## HfZrS2TeSe, sheet
PET-MAD-S 1.6 (machine-learned potential) results
enthalpy of mixing from the two-dimensional end members HfZrS2Se2 and HfZrS2Te2 of the same structure type: -0.460 meV/atom